UGa (P-6m2) / PBEsol / density of states N(E) averaged over approximately EF ± 0.4 eV: 1.914 states/eV per atom / near-EF spin polarization: 1.66 % / relative total energy (Cmmm phase taken as zero): -206.5 meV atom⁻¹
Hf₄NbMoSe₆Te₆ (#1) / rVV10 / density of states N(E) averaged over approximately EF ± 0.4 eV: 0.419 states/eV per atom / near-EF spin polarization: 0.67 % / largest atomic spin magnetic moment: 0.575 μ_B
TaMnIr₂ (#47), -0.75% biaxial strain parallel to (001) / r²SCAN (remark: not the ground state) / density of states N(E) averaged over approximately EF ± 0.4 eV: 0.586 states/eV per atom / near-EF spin polarization: 0.76 % / largest atomic spin magnetic moment: 3.143 μ_B
Ag₃Au₅Al₆ (#38), pressure: 7.5 GPa / r²SCAN (remark: doubtful) / density of states N(E) averaged over approximately EF ± 0.4 eV: 0.173 states/eV per atom
CoNi₂Cu₃Al₆ (#6), +3% biaxial strain parallel to (001) / HSE06 / density of states N(E) averaged over approximately EF ± 0.4 eV: 0.198 states/eV per atom / near-EF spin polarization: -7.26 % / largest atomic spin magnetic moment: 1.369 μ_B
Ge₃Ga₂Se₃Te₃ (#160) / rev-vdW-DF2 / density of states N(E) averaged over approximately EF ± 0.4 eV: 0.253 states/eV per atom
Pd₆AlSb (#38) / LDA / density of states N(E) averaged over approximately EF ± 0.4 eV: 0.462 states/eV per atom
HfZr2TiTe8 (P2/m), at 8 GPa / r²SCAN / density of states N(E) averaged over approximately EF ± 0.4 eV: 0.318 states/eV per atom